PBE run on La3ScGe3 (No. 187) finished: bulk modulus = 56 GPa
r2SCAN run on α-caesium perrhenate (No. 141), (001) facet, 11.0 Å thick film finished: surface energy σ = 0.15 J/m²
PBE run on matlockite-type BaFCl (P4/nmm), neutral F vacancy, 24-atom cell finished: net spin magnetization integrated over the cell = 1 μB, largest atomic spin magnetic moment = 0.027 μB
LDA run on FeCoPd2 (No. 47) finished: net magnetization = 1.37 μ_B/atom
PBE run on RbLiCu2Te2 (No. 164), neutral Cu_Li, 24-atom supercell, elemental reference states finished: formation energy E_f = 1.60 eV
PBEsol run on HfGe2SiO8 (No. 6) finished: hole effective mass (harmonic mean over directions) = 1.514 mₑ
PBEsol run on Mg3P2 (P-3m1), (11-20) surface, 6.2 Å film finished: surface energy σ = 0.99 J/m²
SevenNet-l3i5 (machine-learned potential) run on YMnSi (No. 129), (100) facet, 5.8 Å thick film finished: surface energy σ = 1.69 J/m²
optB86b-vdW run on wurtzite aluminium phosphide (No. 186), (11-20) facet, 9.7 Å thick film finished: EA = 4.06 eV
PET-OMAD-S (machine-learned potential) run on Ga3NPAs (No. 156), S_As, 1/4 substitution finished: ΔE_sub = -1.10 eV
PBEsol run on half-Heusler HfPtGe (F-43m), (110) surface, 6.5 Å film finished: E_vac − E_F = 4.37 eV
rSCAN run on BeCl2 (beryllium dichloride) (No. 164), free-standing 2D crystal, 3 ML finished: valence band maximum below the vacuum level = 8.03 eV
PBE+D3(BJ) run on Cd2SSe (No. 156), neutral Se_i, 36-atom supercell, elemental reference states (remark: doubtful: it includes the strain energy of another functional's geometry) finished: formation energy E_f = 1.31 eV
PBE run on InAl4Sb5 (No. 44), Ge_Al (site 1 of 2), Ge doping level: 12.5% finished: a-axis lattice constant = 4.484 angstrom, length of lattice vector b = 22.38 angstrom, c-axis lattice parameter = 6.322 angstrom, ⟨d⟩ from the doped site to its 4 NNs = 2.765 angstrom, change in cell volume per atom = 1.126 %
LDA run on GaBP2 (No. 160), Zn_Ga, biaxially strained by +1% in the (0001) plane ({111} in cubic notation), substituted fraction 1/7 (remark: doubtful: it includes the strain energy of another functional's geometry) finished: ΔE_sub = 0.51 eV
PBE run on β-gallia (No. 12), (100) facet, 6.0 Å thick film (remark: doubtful: it includes the strain energy of another functional's geometry) finished: surface energy σ = 0.51 J/m²
r2SCAN+D3(BJ) run on SnSSe (C2/m), sheet, 2 layers finished: valence band maximum below the vacuum level = 6.46 eV
LDA run on Zr2TiSe6, neutral V_Zr in a sheet, 36-atom supercell, elemental reference states (remark: doubtful: it includes the strain energy of another functional's geometry) finished: formation energy E_f = 7.19 eV
PBE run on Sr2CoH6 (No. 225), (111) facet, 8.6 Å thick film finished: DOS within ~0.2 eV of E_F = 0.278 states/eV per atom
TPSS run on Cd2SnS3 (No. 164), neutral Ar_i, 24-atom supercell, elemental reference states (remark: doubtful: it includes the strain energy of another functional's geometry) finished: formation energy E_f = 4.08 eV
PBE run on Bi3SbSn4O14 (No. 166) finished: calculated bandgap energy = 2.25 eV
SevenNet-l3i5 (machine-learned potential) run on AlGa2PAs2 (No. 44), (100) facet, 8.0 Å thick film finished: surface energy σ = 0.67 J/m²
PBE run on VWC (No. 31), (100) facet, 5.9 Å thick film finished: mean nearest-neighbour distance = 2.001 angstrom, slab thickness between the outermost nuclei = 4.664 angstrom, minimum nearest-neighbour distance = 1.915 angstrom
PBEsol run on OsRuP4 (No. 14) finished: bulk modulus = 217 GPa
PET-OMAD-S+D3(BJ) (machine-learned potential) run on Al2InGa3As6 (No. 157) finished: frequency of the highest optical mode at Γ in the computed cell = 371.4 cm⁻¹, mixing energy relative to InGaAs2 and AlGaAs2 in the P3m1 structure = -5.423 meV atom⁻¹
r2SCAN run on khatyrkite (Al2Cu), (101) facet, 3.8 Å thick film finished: surface energy σ = 1.26 J/m²
revPBE run on 3C-elemental silver, (111) facet, 7.2 Å thick film finished: E_vac − E_F = 4.25 eV; vs expt.: work function 4.5 eV (single crystal, (111) face, 298 K, UPS secondary electron cutoff)
revPBE run on MgSiO3 (magnesium metasilicate) (No. 12), (001) facet, 11.0 Å thick film finished: valence band maximum below the vacuum level = 5.83 eV
PBEsol run on RuSi (R-3m) finished: DOS within ~0.4 eV of E_F = 0.153 states/eV per atom, ρ_0λ averaged over transport directions = 16.89 10⁻¹⁶ Ω m², basal-plane ρλ = 16.83 10⁻¹⁶ Ω m², ρ_0λ along c = 17.02 10⁻¹⁶ Ω m²
PBE run on rhombohedral elemental antimony, (11-20) facet, 17.5 Å thick film finished: surface energy σ = 0.45 J/m²
PBE run on In2CN (No. 166), (11-20) facet, 10.0 Å thick film finished: surface energy σ = 1.18 J/m²
r2SCAN run on hP12-WB2 (P63/mmc), C substituting for B (site 2 of 3), 1 in 32 (remark: doubtful: it includes the strain energy of another functional's geometry) finished: ΔE_sub = 3.11 eV